DFT results

According to DFT (PBEsol), Nb$_{4}$V$_{2}$C$_{3}$N$_{3}$ [P3m1, #156] (+1% biaxial strain in the (11-20) plane) has a lattice strain Δd/d$_{0}$ of the (11$\bar{2}$0) planes of -0.834 %.
According to DFT (PBEsol), Mg$_{2}$ZnO$_{3}$ [P$\bar{3}$m1, #164] (+0.5% biaxial strain in the (11-20) plane) has a lattice strain Δd/d$_{0}$ of the (11$\bar{2}$0) planes of -0.288 %.
According to DFT (PBEsol), GaAlSb2 [P3m1] (+2% biaxial strain in the (11-20) plane) has a lattice strain Δd/d$_{0}$ of the (11$\bar{2}$0) planes of -1.117 %.
According to DFT (PBEsol), MoSiC$_{2}$ [P3m1, #156] (+4.5% biaxial strain in the (11-20) plane) has a lattice strain Δd/d$_{0}$ of the (11$\bar{2}$0) planes of -3.113 %.
At the DFT (PBE) level, W$_{2}$AlN [P6$_{3}$/mmc, #194] (-2% biaxial strain in the (11-20) plane) shows a lattice strain Δd/d$_{0}$ of the (11$\bar{2}$0) planes of 2.362 %.
At the DFT (PBE) level, Pt2Cu3 [R-3m] (+2% biaxial strain in the (11-20) plane) (remark: doubtful) shows a lattice strain Δd/d$_{0}$ of the (11$\bar{2}$0) planes of -1.329 %.
At the DFT (PBE) level, InGa4AsSb4 [R3m] (-0.5% biaxial strain in the (11-20) plane) shows a lattice strain Δd/d$_{0}$ of the (11$\bar{2}$0) planes of 0.309 %.
At the DFT (PBE) level, Ti$_{3}$C$_{2}$Si [P6$_{3}$/mmc, #194] (+0.75% biaxial strain in the (11-20) plane) shows a lattice strain Δd/d$_{0}$ of the (11$\bar{2}$0) planes of -0.385 %.
At the DFT (PBEsol) level, CoAg [P$\bar{6}$m2, #187] (-3% biaxial strain in the (11-20) plane) shows a lattice strain Δd/d$_{0}$ of the (11$\bar{2}$0) planes of 3.663 %.
At the DFT (PBEsol) level, wurtzite MgTe [P63mc] (-2% biaxial strain in the (11-20) plane) shows a lattice strain Δd/d$_{0}$ of the (11$\bar{2}$0) planes of 2.354 %.
According to DFT (PBEsol), BaSr2Ti3O9 [P-3m1] (-1% biaxial strain in the (11-20) plane) has a lattice strain Δd/d$_{0}$ of the (11$\bar{2}$0) planes of 0.632 %.
According to DFT (PBEsol), Ga3AlN2P2 [P3m1] (-2% biaxial strain in the (11-20) plane) has a lattice strain Δd/d$_{0}$ of the (11$\bar{2}$0) planes of 1.697 %.
According to DFT (PBEsol), NaAg$_{2}$Br$_{2}$I [P3m1, #156] (+3% biaxial strain in the (11-20) plane) has a lattice strain Δd/d$_{0}$ of the (11$\bar{2}$0) planes of -3.159 %.
According to r2SCAN meta-GGA, Ta$_{2}$Al$_{3}$C$_{4}$ [P6$_{3}$/mmc, #194] (+1% biaxial strain in the (11-20) plane) has a lattice strain Δd/d$_{0}$ of the (11$\bar{2}$0) planes of -0.592 %.
At the r2SCAN meta-GGA level, GaAl2As3 [P3m1] (+2% biaxial strain in the (11-20) plane) shows a lattice strain Δd/d$_{0}$ of the (11$\bar{2}$0) planes of -1.006 %.
At the r2SCAN meta-GGA level, HfMo$_{5}$CN$_{5}$ [P3m1, #156] (-4.5% biaxial strain in the (11-20) plane) shows a lattice strain Δd/d$_{0}$ of the (11$\bar{2}$0) planes of 4.034 %.
According to r2SCAN meta-GGA, Ga3Al5As8 [P3m1] (+1.2% biaxial strain in the (11-20) plane) has a lattice strain Δd/d$_{0}$ of the (11$\bar{2}$0) planes of -0.649 %.
According to DFT (PBE), dihafnium sulfide [P6$_{3}$/mmc, #194] (+1.5% biaxial strain in the (11-20) plane) has a lattice strain Δd/d$_{0}$ of the (11$\bar{2}$0) planes of -1.176 %.
According to DFT (PBE), NiPt [P3m1, #156] (-1.6% biaxial strain in the (11-20) plane) has a lattice strain Δd/d$_{0}$ of the (11$\bar{2}$0) planes of 1.531 %.
At the DFT (PBE) level, Zr$_{2}$NbN$_{3}$ [P$\bar{3}$m1, #164] (+2.4% biaxial strain in the (11-20) plane) shows a lattice strain Δd/d$_{0}$ of the (11$\bar{2}$0) planes of -1.665 %.
At the DFT (PBE) level, Li$_{2}$CdMn$_{3}$O$_{8}$ [R$\bar{3}$m, #166] (-1.5% biaxial strain in the (11-20) plane) shows a lattice strain Δd/d$_{0}$ of the (11$\bar{2}$0) planes of 0.720 %.
According to DFT (PBEsol), B$_{2}$NP [R3m, #160] (+1.6% biaxial strain in the (11-20) plane) has a lattice strain Δd/d$_{0}$ of the (11$\bar{2}$0) planes of -0.692 %.
According to DFT (PBEsol), Ti4InAlN2 [P-6m2] (+2.4% biaxial strain in the (11-20) plane) has a lattice strain Δd/d$_{0}$ of the (11$\bar{2}$0) planes of -1.190 %.
At the r2SCAN meta-GGA level, Hf$_{3}$Zr$_{3}$Al$_{6}$C$_{10}$ [P3m1, #156] (+4.5% biaxial strain in the (11-20) plane) shows a lattice strain Δd/d$_{0}$ of the (11$\bar{2}$0) planes of -1.796 %.
According to DFT (PBEsol), MgZn3O4 [P3m1] (+1% biaxial strain in the (11-20) plane) has a lattice strain Δd/d$_{0}$ of the (11$\bar{2}$0) planes of -1.069 %.
At the r2SCAN meta-GGA level, Ti$_{3}$Mo$_{3}$Co$_{7}$ [R3m, #160] (+1.5% biaxial strain in the (11-20) plane) shows a lattice strain Δd/d$_{0}$ of the (11$\bar{2}$0) planes of -1.060 %.
According to r2SCAN meta-GGA, PbGe [P6$_{3}$mc, #186] (-0.75% biaxial strain in the (11-20) plane) has a lattice strain Δd/d$_{0}$ of the (11$\bar{2}$0) planes of 0.516 %.
According to DFT (PBE), BaCu [P6$_{3}$/mmc, #194] (+2.4% biaxial strain in the (11-20) plane) has a lattice strain Δd/d$_{0}$ of the (11$\bar{2}$0) planes of -1.043 %.
At the DFT (PBEsol) level, In$_{2}$GaAlO$_{6}$ [R3, #146] (+1.5% biaxial strain in the (11-20) plane) shows a lattice strain Δd/d$_{0}$ of the (11$\bar{2}$0) planes of -1.266 %.
According to DFT (PBEsol), HfZr$_{3}$Mo$_{2}$N$_{6}$ [P$\bar{3}$m1, #164] (+0.5% biaxial strain in the (11-20) plane) has a lattice strain Δd/d$_{0}$ of the (11$\bar{2}$0) planes of -0.378 %.
According to DFT (PBE), WC-type niobium(III) nitride [P$\bar{6}$m2, #187] (+0.75% biaxial strain in the (11-20) plane) has a lattice strain Δd/d$_{0}$ of the (11$\bar{2}$0) planes of -0.419 %.
At the PBE+D3(BJ) level, elemental sulfur [P3$_{1}$21, #152] (+0.8% biaxial strain in the (11-20) plane) shows a lattice strain Δd/d$_{0}$ of the (11$\bar{2}$0) planes of -0.915 %.